Computed values

## fluorite-type AuIn₂, (110) surface plane, 4.6 Å slab
PBE results
remark: doubtful
electronic density of states near the Fermi level (within about 0.2 eV): 0.488 states/eV per atom

## TaMo, (100) film, approximately 10 Å thick, with Ti on the outermost Ta sites
LDA (VWN) results
electronic density of states near the Fermi level (within about 0.2 eV): 1.252 states/eV per atom

## gallium(III) antimonide (GaSb) [I-4m2, No. 119], (100) surface plane, 16.6 Å slab
PBE+D3(BJ)+SOC results
electronic density of states near the Fermi level (within about 0.2 eV): 0.446 states/eV per atom

## vanadium metal (V) [Im-3m, No. 229]
PBE results
electronic density of states near the Fermi level (within about 0.2 eV): 1.714 states/eV per atom
avg. Fermi velocity vF: 4.062 10⁵ m/s

## δ-titanium dihydride
r2SCAN results
electronic density of states near the Fermi level (within about 0.2 eV): 0.556 states/eV per atom
avg. Fermi velocity vF: 1.972 10⁵ m/s

## Zr₂Ir [I4/mcm, No. 140]
PBEsol results
electronic density of states near the Fermi level (within about 0.2 eV): 1.191 states/eV per atom

## GdScSi2 [Amm2]
r2SCAN results
electronic density of states near the Fermi level (within about 0.2 eV): 0.507 states/eV per atom
avg. Fermi velocity vF: 3.926 10⁵ m/s
spin polarization near the Fermi level: 0.19 %
largest single-site spin moment (m_max): 7.114 μB

## VSnS₃Se [Cm, No. 8], sheet, 2 monolayers
PBE+D3(BJ) results
electronic density of states near the Fermi level (within about 0.2 eV): 0.465 states/eV per atom
spin polarization near the Fermi level: 58.19 %
largest single-site spin moment (m_max): 0.919 μB

## FeCu [P4/mmm], (110) surface, 5.2 Å film
LDA (VWN) results
electronic density of states near the Fermi level (within about 0.2 eV): 1.144 states/eV per atom
spin polarization near the Fermi level: -69.56 %
largest single-site spin moment (m_max): 2.807 μB

## B19 WIr [Pmma], (001) surface, 4.9 Å film
PBEsol results
electronic density of states near the Fermi level (within about 0.2 eV): 0.959 states/eV per atom

## IrCo, (001) film, thickness ≈ 9 Å, indexed as {311} in the underlying cubic cell, Pt substituted for the outermost Ir
PBE results
electronic density of states near the Fermi level (within about 0.2 eV): 1.459 states/eV per atom
spin polarization near the Fermi level: -41.19 %
largest single-site spin moment (m_max): 1.846 μB

## Ru₃Pt [Pm-3m, No. 221], (111) surface plane, 6.6 Å slab
PBE results
electronic density of states near the Fermi level (within about 0.2 eV): 1.174 states/eV per atom

## CsCl-type MgAu, (110) surface plane, 16.1 Å slab
PBE+D3 results
electronic density of states near the Fermi level (within about 0.2 eV): 0.319 states/eV per atom

## iridium ditelluride (IrTe₂) [C2/m, No. 12]
r2SCAN results
electronic density of states near the Fermi level (within about 0.2 eV): 0.176 states/eV per atom

## rock-salt manganese monoxide [Fm-3m, No. 225], (001) surface plane, 10.8 Å slab
PBE+U results
remark: not the ground state
electronic density of states near the Fermi level (within about 0.2 eV): 0.015 states/eV per atom
largest single-site spin moment (m_max): 4.519 μB

## BaPbSO6 [F-43m], (110) surface, 8.8 Å film
PBEsol results
remark: doubtful: the cell's symmetry or starting geometry may have kept it from a lower structure
electronic density of states near the Fermi level (within about 0.2 eV): 1.220 states/eV per atom

## Ti₅Te₄ [I4/m, No. 87], (001) surface plane, 7.4 Å slab
optB88-vdW results
electronic density of states near the Fermi level (within about 0.2 eV): 1.432 states/eV per atom

## TiSnSe₄ [C2/m, No. 12], sheet, 3 monolayers
PBE+D3(BJ) results
electronic density of states near the Fermi level (within about 0.2 eV): 0.261 states/eV per atom

## tantalum heminitride (Ta₂N) [P-3m1, No. 164], (10-10) surface plane, 10.8 Å slab
PBE results
electronic density of states near the Fermi level (within about 0.2 eV): 0.608 states/eV per atom

## WAl₅ [P6₃22, No. 182], (10-10) surface plane, 8.4 Å slab
r2SCAN results
electronic density of states near the Fermi level (within about 0.2 eV): 0.444 states/eV per atom

## europium digermanide (EuGe₂) [P6/mmm, No. 191]
PBE results
remark: doubtful
electronic density of states near the Fermi level (within about 0.2 eV): 0.894 states/eV per atom
spin polarization near the Fermi level: 56.33 %

## Au₂CdHfSn₂ [R3m, No. 160], (11-20) surface plane, 6.9 Å slab
PBE results
electronic density of states near the Fermi level (within about 0.2 eV): 0.671 states/eV per atom

## WIrO₄ [Cmmm, No. 65], (010) surface plane, 10.1 Å slab
WC results
electronic density of states near the Fermi level (within about 0.2 eV): 0.413 states/eV per atom

## CoNi₂Si₆ [I4/mmm, No. 139], (100) surface plane, 7.6 Å slab
r2SCAN results
electronic density of states near the Fermi level (within about 0.2 eV): 0.262 states/eV per atom